Calculated properties

Task: estimate the ωB97X-D3(BJ) result for the reactant complex of the gas-phase insertion Ni(tmeda)Cl2 + SiCl2 → Ni(SiCl3)(tmeda)Cl (triplet; tmeda: tetramethylethylenediamine).
Answer: Ni-Cl internuclear distance for the bond broken in going from reactants to products 2.25 Å, Mayer bond order of the Ni–Cl bond broken in the reaction 0.73, r(Ni–Si) for the bond made in the reaction 2.29 Å, Ni-Si MBO (bond formed on reaction) 0.82, r(Si–Cl) for the bond made in the reaction 3.55 Å and Si-Cl MBO (bond formed on reaction) 0.02

Q: What does r2SCAN ΔSCF on r2SCAN+rVV10 geometries give for an O atom (in C3H6O; bonded to C, and to Si of the surface) of reacted acetone (turned into C4H9O (with CH3 from the slab, on Si)) on a-SiO₂ carrying 2.1 trimethylsilyloxy groups and 2.1 OH per square nanometre (at a coverage of 0.69/nm²) (remark: not checked against measurements; one small patch, and a learned potential made the glass; the surface is metastable, as it has a lower form; other products may be lower)?
A: The core-level O 1s binding-energy shift (relative to O bonded to C in gaseous acetone) is -1.32 eV, the initial-state part of the O 1s shift (relative to O bonded to C in gaseous acetone) is -0.21 eV and the final-state (screening) part of the O 1s shift (relative to O bonded to C in gaseous acetone) is -1.11 eV.

Q: What does ωB97M-V/SMD//B3LYP-D4 give for the reaction SiF₃-OSn(OH)₃ + HF (aqueous Si–O cleavage, Sn silicate cluster model) (with 3 extra explicit water molecules and 1 M etchant, via an associative route) (remark: this method missed its lab check; includes the metal's uptake of water; the metal may hold too few waters; forms with a further bridge, which can be much lower, were left out)?
A: The electronic energy of the reactant complex relative to the isolated reactants is -110.6 kJ mol⁻¹, the TS1 electronic energy relative to infinitely separated reactants (Si-F bond forming, H transferring) is -103.0 kJ mol⁻¹, the first-intermediate (adduct) electronic energy relative to the free reactants is -135.0 kJ mol⁻¹, the second-step (2 H transfers) transition-state electronic energy relative to the reactants at infinite separation is -98.9 kJ mol⁻¹, the electronic energy of the second reaction intermediate (adduct) measured from the reactants at infinite separation is -121.6 kJ mol⁻¹ and the ΔEel(TS3, Si–O formation) vs. separated reactants is -108.3 kJ mol⁻¹.

Task: estimate the r2SCAN ΔSCF on HSE06 geometries result for an Al atom (bonded to 5 O at 1.84 to 2.21 Å and 1 As at 2.59 Å; bonded to the added O; 1.3 Å into the amorphous Al2O3 from the interface) at an As dangling bond (backed by one Al, one Ga and one In) with added OH (charge -2; 0.1 Å into the In0.5Ga0.5As from the interface) in a stack of Al₂O₃ on In₀.₅Ga₀.₅As(001) (As-term.) (remark: atoms' shifts narrowly missed their lab check; one small model of the interface; the alloy is an ordered stand-in; the passivant doesn't stay bonded at the defect; the defect has rebonded away from its first site; the frozen core made Al's shifts 12% off in test molecules).
Answer: Al 2p chemical shift relative to the same atom in the absence of the defect -0.75 eV